DFT results

According to HSE12s, SrSnNb₂O₈ (C2/m) (remark: without LO-TO splitting) has a highest zone-center phonon of 960 cm⁻¹.

According to PBEsol+D3, Cd3ZnTe3S (Pmm2) (+2% uniaxial strain along [001]) (remark: without LO-TO splitting) has a highest zone-center phonon of 286 cm⁻¹.

According to SG4, MgHg₃S₂Te₂ (Pm) (remark: without LO-TO splitting) has a highest zone-center phonon of 346 cm⁻¹.

At the PBEsol level, Li2ClI (I-42d) (remark: without LO-TO splitting) shows a highest zone-center phonon of 387 cm⁻¹.